Calculated properties

HSE06 hybrid DFT predicts that a (001) surface slab of Ge6NbTi2 (~14 Å thick ({0001} of the parent hexagonal lattice), outermost Ti replaced by Hf) has a calculated band gap of 0.00 eV. HISS+SOC gives rhombohedral As2Sn2Sr(11-20) [R-3m] (slab thickness = 6.3 Å) a calculated smallest valence-to-conduction band gap at the same k-point of 1.339 eV. HSE06 hybrid DFT predicts that monoclinic As5BiY6(010) [C2/m] (slab thickness = 6.2 Å) has a mean density of states in a window of roughly ±0.2 eV centred on E_F of 0.264 states/eV per atom. r2SCAN meta-GGA predicts that the (110) surface of Mn2GaGe [I4mm] (3.8 Å film) has a mean NN distance of 2.502 angstrom, a film thickness measured between the outermost atomic centers of 3.008 angstrom and a shortest interatomic distance of 2.421 angstrom.